formula & space group & theory & result \\
\hline
K3Bi2CrSe6 & C2/m, no. 12 & r²SCAN+rVV10 & minimum chromium–selenium bond distance d_min 2.62 Å; minimum bismuth–selenium bond distance d_min 2.94 Å; minimum potassium–selenium bond distance d_min 3.19 Å \\
LaCo3Cr4O12 & Im-3 & r²SCAN+U & minimum cobalt–oxygen bond distance d_min 1.89 Å; minimum chromium–oxygen bond distance d_min 1.97 Å; minimum lanthanum–oxygen bond distance d_min 2.63 Å \\
SrAu3Zn & I4mm & r2SCAN & minimum gold–zinc bond distance d_min 2.47 Å; minimum strontium–gold bond distance d_min 3.42 Å \\
Al2CrCl8 & Pca21, no. 29 & r²SCAN+U+rVV10 & minimum aluminum–chlorine bond distance d_min 2.09 Å; minimum chromium–chlorine bond distance d_min 2.42 Å \\
MnTe2S6 & C2/m, no. 12 & r²SCAN+rVV10 & minimum manganese–sulfur bond distance d_min 2.30 Å; minimum tellurium–sulfur bond distance d_min 2.51 Å \\
Ba2Ga2Sn & C2/m, no. 12 & r2SCAN & closest Ga–Ga contact distance 2.43 Å; minimum gallium–tin bond distance d_min 2.74 Å; minimum barium–gallium bond distance d_min 3.41 Å; minimum barium–tin bond distance d_min 3.58 Å \\
TlIn2GaBr4 & P2/m, no. 10 & r²SCAN+rVV10 & minimum gallium–bromine bond distance d_min 3.16 Å; minimum indium–bromine bond distance d_min 3.23 Å; minimum thallium–bromine bond distance d_min 3.25 Å \\
Sc6O & Pnma, no. 62 & r2SCAN & minimum scandium–oxygen bond distance d_min 2.21 Å \\
RbAgYBr5 & C2/c, no. 15 & r²SCAN+rVV10 & minimum silver–bromine bond distance d_min 2.68 Å; minimum yttrium–bromine bond distance d_min 2.77 Å; minimum rubidium–bromine bond distance d_min 3.34 Å \\
C13H8Cl4N2 & P-1 & r²SCAN+rVV10 & minimum hydrogen–nitrogen bond distance d_min 1.03 Å; minimum carbon–hydrogen bond distance d_min 1.08 Å; minimum carbon–nitrogen bond distance d_min 1.29 Å; closest C–C contact distance 1.38 Å; minimum carbon–chlorine bond distance d_min 1.73 Å \\
Co2Rh3Pt2 & Cmmm, no. 65 & r2SCAN & minimum cobalt–rhodium bond distance d_min 2.59 Å; minimum cobalt–platinum bond distance d_min 2.61 Å; closest Rh–Rh contact distance 2.69 Å \\
Co5Ni4Rh & P1, no. 1 & r2SCAN & closest Co–Co contact distance 2.43 Å; minimum cobalt–nickel bond distance d_min 2.46 Å; minimum cobalt–rhodium bond distance d_min 2.50 Å \\
Ca6Au5In & Cmmm & r2SCAN & minimum calcium–gold bond distance d_min 3.06 Å; minimum calcium–indium bond distance d_min 3.20 Å \\
Fe4Rh3Ir & Pmmm, no. 47 & r2SCAN & minimum iron–rhodium bond distance d_min 2.58 Å; minimum iron–iridium bond distance d_min 2.59 Å \\
MnPd5Al2 & I4/mmm & r2SCAN & minimum palladium–aluminum bond distance d_min 2.56 Å; minimum manganese–palladium bond distance d_min 2.81 Å; closest Pd–Pd contact distance 2.81 Å \\
CrFe2Rh & I-4m2, no. 119 & r2SCAN & minimum chromium–iron bond distance d_min 2.62 Å; minimum iron–rhodium bond distance d_min 2.62 Å \\
ScFe2Pd9 & P4/mmm, no. 123 & r2SCAN & minimum iron–palladium bond distance d_min 2.72 Å; closest Pd–Pd contact distance 2.72 Å; minimum scandium–palladium bond distance d_min 2.76 Å \\
YSc3Pt4 & P4/mmm, no. 123 & r2SCAN & minimum scandium–platinum bond distance d_min 2.84 Å; minimum yttrium–platinum bond distance d_min 2.94 Å \\
Ca6CuAg5 & Cmmm, no. 65 & r2SCAN & minimum calcium–copper bond distance d_min 3.12 Å; minimum calcium–silver bond distance d_min 3.15 Å \\
CoAu4Zn5 & P4/mmm, no. 123 & r2SCAN & minimum cobalt–zinc bond distance d_min 2.56 Å; minimum gold–zinc bond distance d_min 2.71 Å \\
K2NaCo(NO2)6 & Fm-3 & r²SCAN+U & minimum nitrogen–oxygen bond distance d_min 1.23 Å; minimum cobalt–nitrogen bond distance d_min 1.95 Å; minimum sodium–oxygen bond distance d_min 2.74 Å; minimum potassium–oxygen bond distance d_min 2.95 Å \\
GdMg & P4/mmm, no. 123 & r2SCAN & minimum gadolinium–magnesium bond distance d_min 3.33 Å \\
YbP2O6 & Cc, no. 9 & r2SCAN & minimum phosphorus–oxygen bond distance d_min 1.48 Å; minimum ytterbium–oxygen bond distance d_min 2.32 Å \\
Mn2TeO6 & Pbcm, no. 57 & r²SCAN+U & minimum manganese–oxygen bond distance d_min 1.89 Å; minimum tellurium–oxygen bond distance d_min 1.92 Å \\